First-principles data

Crystal & Space group & Case & Theory & Remark & Result \\
\hline
GeSi$_5$ & Pmma & under uniaxial strain of -2.4% in the [010] direction & DFT-PBEsol & - & E$_{strained}$ − E$_{unstrained}$ 5.921 meV/atom; longitudinal stress in uniaxial tension (+) or compression (−) -3.866 GPa \\
Ni$_5$PtGe$_2$Si$_4$ & Pm & biaxial ε$_∥$ = +3%, (010) plane & DFT-PBEsol & doubtful & E$_{strained}$ − E$_{unstrained}$ 9.915 meV/atom \\